First-principles data

At the DFT-LDA level, a two-layer PtSSe on ZrS2 heterostructure in the AbC AcB stacking, with S-Pt-Se sequence from the bottom in the top layer (stacking notation starts at the bottom, capitals mark anions, common in-plane lattice imposed on the layers) (remark: not checked against measurements) shows a van der Waals gap (distance between facing atomic planes) of 2.776 Å, a change in electrostatic potential from the bottom vacuum to the top vacuum of 631.7 mV, an ω_shear (rigid layers) of 18.2 cm⁻¹ and an ω_LBM (rigid layers) of 38.7 cm⁻¹.